{"formula": "alpha-quartz SiO2", "sg": "P3221", "case": "B on Si's site next to P on Si's site, net spin 1 μB at charge -1 and 0 μB at charge -2, in a metastable form at charge -1", "xc": "DD-r2SCAN", "remark": "one charge is never the lowest (negative U); the pair isn't bound at some charges; one vibration describes it poorly; such values missed their lab check", "Huang-Rhys parameter for charge state -1, from the relaxed geometry of charge state -2": 68, "effective phonon frequency ħΩ for charge state -1 in the -1/-2 configuration coordinate diagram [meV]": 46, "Huang-Rhys parameter for charge state -2, from the relaxed geometry of charge state -1": 53, "effective phonon frequency ħΩ for charge state -2 in the -1/-2 configuration coordinate diagram [meV]": 54, "emission linewidth at 0 K for hole capture by the -2 charge state [eV]": 0.50}